[CCSD(T) with measured sublimation enthalpies] MoCl₄(g) + 2 SiH₄(g) → Mo(s) + 2 SiCl₂(g) + 4 H₂(g): heat of reaction at 298 K (ΔH) = -0.69 eV
[ωB97M(2) with measured sublimation enthalpies and rev-vdW-DF2's formation energy of the solid] reaction 1/2 [CoCl2]2(g) + 8 SiH2Cl2(g) → CoSi2(s) + 6 SiHCl3(g) + 5 H2(g) (remark: the same calculation in ωB97M-V missed its lab check): heat of reaction at 298 K (ΔH) = -3.74 eV
[ωB97M(2) with measured sublimation enthalpies] reaction Ru(cymene)(chd)(g) + 21 H2(g) → Ru(s) + 16 CH4(g), chd: 1,3-cyclohexadiene, cymene: p-cymene (remark: the same calculation in ωB97M-V missed its lab check): heat of reaction at 298 K (ΔH) = -13.91 eV
[ωB97M-V with measured sublimation enthalpies] the reaction Ir(CH2CHCH2)3(g) + 21/2 O2(g) → Ir(s) + 9 CO2(g) + 9/2 H2(g) + 3 H2O(g) (remark: this method missed its lab check): heat of reaction at 298 K (ΔH) = -45.65 eV
[ωB97M-V with measured sublimation enthalpies] reaction Rh(C2H4)2Cp(g) + 5/4 chd(g) → Rh(s) + 25/12 C6H6(g) + 2 C2H4(g) + 5/4 H2(g), chd: 1,3-cyclohexadiene (remark: this method missed its lab check): heat of reaction at 298 K (ΔH) = -1.24 eV
[ωB97M-V with measured sublimation enthalpies and rev-vdW-DF2's formation energy of the solid] reaction TaBr5(g) + 13/4 SiHCl3(g) + 13/4 H2(g) → TaSi2(s) + 5/4 SiBr4(g) + 39/4 HCl(g) (remark: this method missed its lab check): heat of reaction at 298 K (ΔH) = 5.57 eV
[ωB97M-V with measured sublimation enthalpies and rev-vdW-DF2's formation energy of the solid] the reaction 3 RhCl(PF3)2(g) + 11/2 SiH3N(CH3)2(g) → Rh3Si4(s) + 6 PF3(g) + 11/2 CH3NCH2(g) + 3/2 SiCl2(g) + 11 H2(g) (remark: this method missed its lab check): heat of reaction at 298 K (ΔH) = 0.21 eV
[CCSD(T) with measured sublimation enthalpies and rev-vdW-DF2's formation energy of the solid] reaction Ti(N(CH3)2)2Cl2(g) + 3 SiH4(g) → TiSi2(s) + 2 CH3NCH2(g) + SiCl2(g) + 7 H2(g): heat of reaction at 298 K (ΔH) = 3.34 eV
[ωB97M-V with measured sublimation enthalpies and rev-vdW-DF2's formation energy of the solid] the reaction MoCl5(g) + 13/4 SiH3N(CH3)2(g) → MoSi2(s) + 5/4 SiCl4(g) + 13/4 CH3NCH2(g) + 13/2 H2(g) (remark: this method missed its lab check): heat of reaction at 298 K (ΔH) = -2.22 eV